Simulation summary

a-Si3N4 with an areal density of 4.3 per nm² for NH2 and 4.3 per nm² for NH, tris(cyclopentadienyl)lanthanum adsorbed, lateral cell area: 1.16 nm² by transition-state theory on rev-vdW-DF2//r2SCAN+rVV10 (remark: not checked against measurements; one patch of a glass that a learned potential made; the slab has a lower form) → Arrhenius activation energy E_a,des for desorption of the intact molecule, T = 250 °C 1.30 eV, log10 of the molecular desorption rate constant in s⁻¹ at 150 °C 3.3, log10 of the molecular desorption rate constant in s⁻¹ at 250 °C 6.3, log10 of the molecular desorption rate constant in s⁻¹ at 350 °C 8.3, log10 of the molecular desorption rate constant in s⁻¹ at 450 °C 9.7
methyl-functionalized amorphous SiO2 (model of SiOCH) with 2.8 Si-CH3/nm² and 1.4 OH/nm², SnCl4 adsorbed, lateral cell area: 1.45 nm² by transition-state theory on r2SCAN+rVV10 (remark: not checked against measurements; one patch of a glass that a learned potential made; the slab may have a lower form) → Arrhenius activation energy E_a,des for desorption of the intact molecule, T = 250 °C 0.47 eV, log10 of the desorption prefactor of the molecularly adsorbed species in s⁻¹ at 250 °C 16.8, log10 of the molecular desorption rate constant in s⁻¹ at 150 °C 11.2, log10 of the molecular desorption rate constant in s⁻¹ at 250 °C 12.3, log10 of the molecular desorption rate constant in s⁻¹ at 350 °C 13.0